DFT results

r2SCAN run on rhombohedral Mg1 Se1 Te1 Zn1 in R3m, neutral Se antisite on the Te site, 28-atom supercell finished: average outward displacement of the defect's nearest neighbors = -0.155 Å, maximum host-atom displacement = 0.166 Å
r2SCAN run on tetragonal Br1 Cl1 Cs2 F2 in I4mm, neutral vacant Cs site (site 2 of 2), 30-atom supercell finished: average outward displacement of the defect's nearest neighbors = 0.299 Å, maximum host-atom displacement = 0.355 Å
r2SCAN run on YRuAl11 in P-1, neutral Al vacancy (next to 9 Al, 1 Ru and 2 Y), 26-atom cell finished: average outward displacement of the defect's nearest neighbors = -0.046 Å, maximum host-atom displacement = 0.316 Å
r2SCAN run on elpasolite K2NaFeF6, neutral vacant Na site, 40-atom supercell finished: average outward displacement of the defect's nearest neighbors = 0.074 Å, maximum host-atom displacement = 0.074 Å
r2SCAN run on cubic Ba2 Bi1 O6 Sn1 in Fm-3m, neutral Sn antisite on the Bi site, 40-atom supercell finished: average outward displacement of the defect's nearest neighbors = -0.085 Å, maximum host-atom displacement = 0.085 Å
r2SCAN run on monoclinic Al1 Fr2 Sb2 in C2/c, neutral vacant Al site, 30-atom supercell finished: average outward displacement of the defect's nearest neighbors = -0.658 Å, maximum host-atom displacement = 1.185 Å
r²SCAN+rVV10 run on triclinic Mo2 S10 Sn2 W1 in P1, neutral W antisite on the Mo site, 30-atom supercell finished: average outward displacement of the defect's nearest neighbors = -0.008 Å, maximum host-atom displacement = 0.018 Å
r2SCAN run on cubic Co2 Ge1 O4 in Fd-3m, neutral Co antisite on the Ge site, 28-atom supercell (remark: doubtful: the run may have ended in a false, metastable or unconverged electronic or spin state) finished: average outward displacement of the defect's nearest neighbors = 0.122 Å, maximum host-atom displacement = 0.132 Å
r2SCAN run on trigonal La1 O3 Y1 in P3m1, neutral vacant O site (3-fold site), 30-atom supercell finished: average outward displacement of the defect's nearest neighbors = 0.073 Å, maximum host-atom displacement = 0.479 Å
PBEsol run on TiAu2Ga in P4/mmm, neutral Ga vacancy, 32-atom cell finished: average outward displacement of the defect's nearest neighbors = -0.070 Å, maximum host-atom displacement = 0.174 Å
PBEsol run on InGa5P6 in Pmm2, neutral P vacancy (site 2 of 4), 24-atom cell finished: average outward displacement of the defect's nearest neighbors = -0.198 Å, maximum host-atom displacement = 0.425 Å
r2SCAN run on monoclinic Pb7 Se5 Te2 in C2/m, neutral vacant Te site, 42-atom supercell finished: average outward displacement of the defect's nearest neighbors = -0.148 Å, maximum host-atom displacement = 0.381 Å